Cd3Zn3S2Te4 in P3m1; GGA-PBEsol; lowest optical phonon at the zone centre (negative if imaginary) 19.57 cm⁻¹
Mn₃Ga in Pmm2; MACE-MPA-0 (machine-learned potential); lowest optical phonon at the zone centre (negative if imaginary) 100.7 cm⁻¹
Pd₂ZrPb₃ in Fmm2; GGA-PBEsol; lowest optical phonon at the zone centre (negative if imaginary) 51.22 cm⁻¹
YGaCO in P63mc; GGA-PBEsol; lowest optical phonon at the zone centre (negative if imaginary) 81.19 cm⁻¹; mean electronic relative permittivity 7.864; onset of strong absorption (10 per μm) 2.846 eV; reflectance at 589 nm 27.78 %; refractive index at 589 nm 3.229; extinction coefficient at 589 nm 0.000
MoMg6 in Fm-3m; LDA; lowest optical phonon at the zone centre (negative if imaginary) -41.53 cm⁻¹
Hf₂NbB₄ in Immm; PET-MAD-S 1.6 (machine-learned potential); lowest optical phonon at the zone centre (negative if imaginary) 139.5 cm⁻¹
SrPbCr₂O₈ in I-4m2; PET-OMAD-S (machine-learned potential); lowest optical phonon at the zone centre (negative if imaginary) 43.30 cm⁻¹
Rb2NaZnF6 in Fm-3m; GGA-PBEsol; lowest optical phonon at the zone centre (negative if imaginary) 80.80 cm⁻¹
Pb₂TeS in P4/mmm; PET-OMat-S (machine-learned potential); lowest optical phonon at the zone centre (negative if imaginary) -83.46 cm⁻¹
Fe₃GaCd₂ in P4/mmm; LDA (remark: doubtful: it relaxed to a cell whose proportions differ from the given one's by over 8%); lowest optical phonon at the zone centre (negative if imaginary) 88.87 cm⁻¹
Sn₆CuTe₂ in P-62m; PET-MAD-S 1.6 (machine-learned potential); lowest optical phonon at the zone centre (negative if imaginary) -56.63 cm⁻¹
In7P2As3Sb2 in R3m; PET-OMat-S (machine-learned potential); lowest optical phonon at the zone centre (negative if imaginary) 21.55 cm⁻¹
Ag₂HfS₂Se in C2/m; PET-OMAD-S (machine-learned potential); lowest optical phonon at the zone centre (negative if imaginary) 22.41 cm⁻¹
GaAl₄BAs₆ in P3m1; GGA-PBEsol; lowest optical phonon at the zone centre (negative if imaginary) 41.80 cm⁻¹
TaZn₃ in I4/mmm; GGA-PBEsol; lowest optical phonon at the zone centre (negative if imaginary) 88.87 cm⁻¹
Ir₄AuSn₅ in P4/mmm; MACE-MPA-0 (machine-learned potential); lowest optical phonon at the zone centre (negative if imaginary) -32.64 cm⁻¹